compound	symmetry	case	functional	remark	result	expt.
YScInN3	Imm2	(010) surface, 9.5 Å film	DFT (PBE)	-	E_vac − E_CBM 2.61 eV	-
Nb₄O₁₅Ta₂	Cm	-	LAK	doubtful: it includes the strain energy of another functional's geometry	mixing energy relative to Ta₂O₅ and Nb₂O₅ in the Cm structure -5.903 meV atom⁻¹	-
corundum-type In₂O₃	-	neutral v_{In}, 30-atom simulation cell	DFT (PBE)	-	total spin magnetic moment of the cell 3 Bohr magnetons; maximum atom-resolved spin moment 0.535 Bohr magnetons	-
epsilon-FeSi-type NiSi	-	Ir_{Ni}, on 1 of 16 sublattice sites	DFT (PBEsol)	-	substitutional energy -0.30 eV	-
Sc3InN4	C2/m	(010) surface, 6.5 Å film	DFT (PBE)	-	E_vac − E_CBM 3.21 eV	-
InGa3As3Sb	Cm	(010) surface, 8.3 Å film	DFT (PBEsol)	-	mean nearest-neighbor separation 2.490 Å; separation of the film's two opposite outermost atomic planes 7.237 Å; minimum atomic pair distance r_min 2.424 Å	-
GeSi5N8	Pm	S substituting for N (site 1 of 8), 1 in 24	DFT (LDA)	doubtful	c-axis length 7.790 Å	-
S₆SnW₂	P3m1	Se_{S} (site 3 of 6), on 1 of 24 sublattice sites	DFT (LDA)	-	density of states within about 0.4 eV of the Fermi energy 0.111 states/eV per atom	-
W2GeSi	P-6m2	(11-20) surface, 4.7 Å film	DFT (PBE)	-	E_vac − EF 4.40 eV	-
Ge₅PbSi₃Sn	P1	-	DFT (LDA)	doubtful: it includes the strain energy of another functional's geometry	E_f 0.09 eV per atom	-
stishovite (O₂Si)	-	(001) facet, t_film = 6.7 Å	revPBE	doubtful: it includes the strain energy of another functional's geometry	surface energy 2.43 J/m²	O2Si (phase not stated): mean surface energy = 0.287 J/m²
MnPV	P4/nmm	(100) facet, t_film = 8.7 Å	revPBE	doubtful	E_vac − EF 3.84 eV	-
O₄SiTi	Cmmm	(100) facet, t_film = 6.2 Å	DFT (PBEsol)	-	ionization potential (IP) 7.83 eV	-
FRb	Fm-3m	(001) facet, t_film = 13.7 Å	HSE06@PBE	-	computed band gap 6.82 eV	bulk FRb (rock salt, Fm-3m): band gap = 10.3 eV (mostly low-temperature values)
HfSiC2	P3m1	-	DFT (r2SCAN)	-	cell parameter a 3.305 Å; c-axis length 11.07 Å	-
As₄CdGa₄Se	R3m	(11-20) facet, t_film = 8.2 Å	PBE+D3(BJ)	-	E_vac − E_CBM 3.97 eV	-